formula; symmetry; method; result
HfZr2Pd9; P4/mmm; r²SCAN; product of resistivity and electron mean free path along the least favourable axis 45.1 ×10⁻¹⁶ Ω m²
Sc3Rh2; P4/mmm; r²SCAN; "product of resistivity and electron mean free path along the least favourable axis 30.2 ×10⁻¹⁶ Ω m²; spin polarisation of the current 28 %"
Cu7Zn4Ga; P-1; r²SCAN; product of resistivity and electron mean free path along the least favourable axis 10.6 ×10⁻¹⁶ Ω m²
Ba2Ir3PdSb4; P-4m2; r²SCAN; product of resistivity and electron mean free path along the least favourable axis 52.5 ×10⁻¹⁶ Ω m²
PdPt15Zn4; P4/mmm; r²SCAN; product of resistivity and electron mean free path along the least favourable axis 11.9 ×10⁻¹⁶ Ω m²
ordered IrSn0.25Si0.75; Pm; r²SCAN; product of resistivity and electron mean free path along the least favourable axis 33.1 ×10⁻¹⁶ Ω m²
Ti3CoIr2; P4/mmm; r²SCAN; "product of resistivity and electron mean free path along the least favourable axis 14.2 ×10⁻¹⁶ Ω m²; spin polarisation of the current -4 %"
CaIrGaSn; Cmc2_1; r²SCAN; product of resistivity and electron mean free path along the least favourable axis 25.4 ×10⁻¹⁶ Ω m²
Mn3Rh4Si; I4/mmm; r²SCAN; "product of resistivity and electron mean free path along the least favourable axis 17.3 ×10⁻¹⁶ Ω m²; spin polarisation of the current 40 %"
Ti4CON2; P2/m; r²SCAN; product of resistivity and electron mean free path along the least favourable axis 15.5 ×10⁻¹⁶ Ω m²
Cu8Au4In; Pmm2; r²SCAN; product of resistivity and electron mean free path along the least favourable axis 15.1 ×10⁻¹⁶ Ω m²
SrAgMnCl6; P-31c; r2SCAN+U+rVV10; "product of resistivity and electron mean free path along the least favourable axis 111 ×10⁻¹⁶ Ω m²; spin polarisation of the current 100 %"
WCoB; Pnma; r²SCAN; product of resistivity and electron mean free path along the least favourable axis 53.9 ×10⁻¹⁶ Ω m²
Nb2VRh9; P4/mmm; r²SCAN; product of resistivity and electron mean free path along the least favourable axis 12.5 ×10⁻¹⁶ Ω m²
Ti3NiIr2In2Ga; Amm2; r²SCAN; product of resistivity and electron mean free path along the least favourable axis 119 ×10⁻¹⁶ Ω m²
Sc2RuCuGa4; Amm2; r²SCAN; product of resistivity and electron mean free path along the least favourable axis 25.5 ×10⁻¹⁶ Ω m²